Simulation summary

CaSi₂ (calcium silicide) (space group Fm3̄m, no. 225); DFT-r2SCAN; density 2.201 g/cm³; mean distance to the nearest neighbour 2.868 Å; lattice constant a 6.623 Å; shortest distance from Ca to another atom 2.868 Å [experimental value: CaSi2 (R-3m): density 2.5 g/cm³ (298 K)]
rock-salt HfN (space group Fm3̄m, no. 225), +1.5% equibiaxial strain in (001), other strain components zero; DFT (LDA); mean distance to the nearest neighbour 2.232 Å; shortest distance from N to its first shell of neighbours 2.232 Å; longest distance from N to its first shell of neighbours 2.265 Å